{"compound": "w-BN", "space_group": "P63mc", "system": "-0.5% biaxial strain in the (11-20) plane", "method": "DFT-r2SCAN", "lowest zone-centre optic mode frequency (negative when imaginary) [cm-1]": 486.6, "direction-averaged lattice contribution to the thermal conductivity at room temperature [W/m-K]": 688.1, "lattice thermal conductivity perpendicular to the c axis at room temperature [W/m-K]": 703.7, "lattice thermal conductivity parallel to c (300 K) [W/m-K]": 656.8, "average lattice thermal conductivity of the isotopically pure crystal at room temperature [W/m-K]": 1354, "observed": "unstrained BN (cubic, F-43m): thermal conductivity 740 W/(m K) (296 K); unstrained BN (hexagonal (α-BN), P63/mmc): thermal conductivity 2.9 W/(m K) (along c); unstrained BN (hexagonal, P63/mmc): thermal conductivity 400 W/(m K) (in the basal plane)"}
{"compound": "CuPd2Fe", "space_group": "P4/mmm", "system": "uniaxial strain ε = -1.5% along [001]", "method": "DFT-HSE06", "remark": "doubtful: the cells may be in different spin or electronic states, so their differences needn't come from the stated change", "lowest zone-centre optic mode frequency (negative when imaginary) [cm-1]": 90.72}
{"compound": "PbZrBa2O6", "space_group": "Fm-3m", "system": "uniaxial strain ε = +1% along [111]", "method": "DFT-r2SCAN", "lowest zone-centre optic mode frequency (negative when imaginary) [cm-1]": -78.68, "⟨ε∞⟩": 4.744, "directionally averaged long-wavelength refractive index": 2.178, "birefringence (ne − no)": 0.009}
{"compound": "Sc2CO", "space_group": "R-3m", "method": "DFT-r2SCAN", "lowest zone-centre optic mode frequency (negative when imaginary) [cm-1]": 86.39}
{"compound": "magnesium hexafluorotitanate (MgTiF6)", "space_group": "Fm-3m", "method": "r2SCAN+D3(BJ)", "lowest zone-centre optic mode frequency (negative when imaginary) [cm-1]": -43.30, "⟨ε∞⟩": 2.141, "directionally averaged long-wavelength refractive index": 1.463, "birefringence (ne − no)": 0.000}
{"compound": "PdYAs", "space_group": "P63mc", "method": "DFT-HSE06", "lowest zone-centre optic mode frequency (negative when imaginary) [cm-1]": 74.92}
{"compound": "SbAs3O4F4", "space_group": "P1", "method": "HSE06+D3(BJ)", "lowest zone-centre optic mode frequency (negative when imaginary) [cm-1]": 48.12}
{"compound": "Rh4Bi4Se3S", "space_group": "R3", "system": "+1.6% uniaxial strain along [11-20]", "method": "DFT-PBEsol", "lowest zone-centre optic mode frequency (negative when imaginary) [cm-1]": 74.84}
{"compound": "ZnRh5", "space_group": "P4/mmm", "method": "DFT-HSE06", "lowest zone-centre optic mode frequency (negative when imaginary) [cm-1]": 89.10}
{"compound": "HgCdSeTe", "space_group": "R3m", "method": "GAM", "lowest zone-centre optic mode frequency (negative when imaginary) [cm-1]": 18.90}
{"compound": "Bi2Sb2SSeTe4", "space_group": "Cm", "system": "+2% uniaxial strain along [001]", "method": "r2SCAN+D3(BJ)", "lowest zone-centre optic mode frequency (negative when imaginary) [cm-1]": 36.21}
{"compound": "NaH3N3C3O3Cl", "space_group": "R3m", "method": "MACE-MPA-0 (machine-learned potential)", "lowest zone-centre optic mode frequency (negative when imaginary) [cm-1]": 53.98}